Calculated properties

According to DFT-LDA, Ga substituting for Zn (site 1 of 2) in MgZn4Te5 (space group I-4m2) (1 in 12) (remark: doubtful: it includes the strain energy of another functional's geometry) has a ΔE_sub of 0.83 eV.
At the MS-B86bl level, Ga substituting for Nb in NbS (space group P3m1) (1 in 18) (remark: doubtful: it includes the strain energy of another functional's geometry) shows a ΔE_sub of 2.09 eV.